Calculated properties

The (110) surface of MgNbRuAl (F-43m) (8.8 Å film) was studied in WC (remark: doubtful: it includes the strain energy of another functional's geometry), where its surface energy equals 2.06 J/m².
Within HSE12s, the (10-10) surface of TaMo7 (R-3m) (6.4 Å film) is found to have a computed band gap of 0.00 eV.
Pd6SiSb2 (P31m) was studied in DFT-HSE06, where its density of states within about 0.4 eV of the Fermi level equals 0.272 states/eV per atom.
A neutral missing Sn atom in tetragonal intermetallic SrMnSn (P4/nmm) (24-atom supercell) was studied in DFT-PBEsol (remark: doubtful), where its net spin moment of the cell equals 0.000 μB.
the (010) orthorhombic Cd2HgSeTe2 surface (Cmc2_1) (3.9 Å slab) was studied in HSE12, where its ionization potential equals 5.96 eV.
Within PBEsol+D3(BJ), a 2D slab of ordered InSiTe0.5S2.5 (remark: doubtful: it includes the strain energy of another functional's geometry) is found to have an energy of mixing from InSiTe3 and InSiS3 as such sheets of 11.13 meV/atom.
A neutral missing As atom (site 6 of 6) in orthorhombic In6GaPAs6 (Imm2) (28-atom supercell) was studied in DFT (LDA), where its computed gap between filled and empty levels equals 0.000 eV.
The (001) surface of PaCl4 (I41/amd) (13.1 Å film) was studied in DFT-HSE06, where its ionization potential equals 6.02 eV.
Within r²SCAN+rVV10, orthorhombic CuCoGaO4 (copper cobalt gallium oxide) (Imma) (remark: not the ground state) is found to have a density of states within about 0.4 eV of the Fermi level of 0.296 states/eV per atom, a spin polarisation near the Fermi level of -84.99 % and a largest spin moment on one atom of 2.744 μB.
Within DFT-PBEsol, a thin (100)-oriented layer of Rb2NaMnF6 (rubidium sodium manganese fluoride) (thickness ≈ 12 Å, Cl substituted for the outermost F) is found to have a mean distance to the nearest neighbour of 2.192 Å, a height between the outermost atoms of 12.33 Å and a distance from a replaced site to the nearest atom of the rest of the film of 2.197 Å.
A 2D slab of monoclinic PbGe2Br6 (C2/m) (3 monolayers) was studied in mBEEF, where its ionization potential equals 7.03 eV.
Within vdW-DF-C09, cubic intermetallic TiCoNiCu (F-43m) is found to have a density of states within about 0.4 eV of the Fermi level of 0.615 states/eV per atom.
Within r²SCAN+D3(BJ)-ATM, the (110) tetragonal intermetallic TiAu3Zn2 surface (P4/mmm) (8.6 Å slab) is found to have a net magnetic moment of 0.20 μB per atom.
Within PET-OMat-S (machine-learned potential), a Fe-for-Pd substitution in rhombohedral intermetallic Mg3Pd3In (R-3m) (1/12 substitution) is found to have a substitution energy of 2.21 eV.
A neutral Na-on-Bi antisite in rhombohedral NaSc2BiO6 (sodium scandium bismuth oxide) (R3) (40-atom supercell) was studied in DFT-HSE06 (remark: doubtful), where its computed widest gap near the Fermi level equals 1.278 eV.
Within PBEsol+DMFT, orthorhombic LuCuCoP2 (lutetium copper cobalt phosphide) (F222) is found to have a largest lasting moment of a d shell in the paramagnet of 0.106 μB, a largest instantaneous moment of a d shell of 1.327 μB and a mass enhancement of the quasiparticles of 1.184.
Within vdW-DF, orthorhombic NbVMoSi2 (niobium vanadium molybdenum silicide) (Cmmm) is found to have a density of states within about 0.4 eV of the Fermi level of 0.729 states/eV per atom.
Within DFT-PBEsol, the (010) surface of Y2LuScO6 (P21/c) (10.9 Å film) is found to have an ionization potential of 5.47 eV.
the (001) tetragonal Ag4TeO5 surface (I4/m) (5.9 Å slab) was studied in r²SCAN+SOC (remark: doubtful: the gap is so narrow that the bands may be crossed or inverted), where its computed band gap equals 0.07 eV.
trigonal ordered Cs1.5Rb0.5NaAs (P3m1) was studied in DFT (LDA) (remark: doubtful: it includes the strain energy of another functional's geometry), where its energy of mixing from Rb2NaAs and Cs2NaAs in the P63/mmc structure equals 0.291 meV/atom.
The (11-20) surface of hexagonal Y4InSnC2 (yttrium indium tin carbide) (P-6m2) (8.9 Å slab) was studied in vdW-DF2 (remark: doubtful: it includes the strain energy of another functional's geometry), where its surface energy equals 1.18 J/m².
Within optB88-vdW, a Cu-for-Ag substitution in tetragonal AgGa2Se4 (silver gallium selenide) (P-42m) (1/4 substitution) (remark: doubtful: it includes the strain energy of another functional's geometry) is found to have a substitution energy of -0.30 eV.
Within DFT (LDA), triclinic intermetallic V2AlGa2 (P1) (remark: doubtful: it includes the strain energy of another functional's geometry) is found to have an energy of mixing from V2Al3 and V2Ga3 in the C2/m structure of -13.10 meV/atom.
cubic YbPtSb (ytterbium platinum antimonide) (F-43m) was studied in DFT-r2SCAN, where its volume equals 23.7 Å³ per atom.
Ca2Pd2Bi (C2/c) was studied in vdW-DF (remark: doubtful: it includes the strain energy of another functional's geometry), where its formation energy equals -0.77 eV per atom.
Within PET-MAD-S 1.6 (machine-learned potential), Li substituting for Pt in Pt3Al (Pm-3m) (1 in 24) is found to have a substitution energy of -0.50 eV.
Within DFT-r2SCAN, a neutral missing Ti atom (next to 4 Ag and 8 Ti) in tetragonal intermetallic Ti4AuAg (P4/mmm) (24-atom supercell) is found to have a density of states within about 0.4 eV of the Fermi level of 0.793 states/eV per atom.
the (010) orthorhombic intermetallic Sc6NiZn5 surface (Cmmm) (13.9 Å slab) was studied in DFT (LDA), where its work function equals 3.32 eV.
Within HSE06+D3(BJ), a 2D slab of monoclinic Mo2ReS5Te (Cm) (1-layer slab) (remark: doubtful: it includes the strain energy of another functional's geometry) is found to have a formation energy of -0.59 eV per atom.
Experiment gives undoped Cu2HgGeS4 (high-temperature orthorhombic, Pmn21) a band gap of 1.6 eV. Within DFT-HSE06, Sn substituting for Hg in stannite Cu2HgGeS4 (I-42m) (1 in 4) is found to have a computed widest gap near the Fermi level of 0.348 eV and a computed gap between filled and empty levels of 0.348 eV.
A Cu-for-Rh substitution in tetragonal intermetallic RhPd6Ni (P4/mmm) (1/4 substitution) was studied in DFT-PBEsol, where its density of states within about 0.4 eV of the Fermi level equals 1.582 states/eV per atom, its spin polarisation near the Fermi level equals -23.32 %, its net spin moment of the cell equals 11.54 μB and its largest spin moment on one atom equals 0.918 μB.
Within DFT-r2SCAN, a neutral missing Ir atom (site 1 of 4) in tetragonal intermetallic ScHf2Ir9 (P4/mmm) (24-atom supercell) is found to have a mean outward shift of the defect site's first shell of neighbours of -0.008 Å and a largest shift of a host atom of 0.026 Å.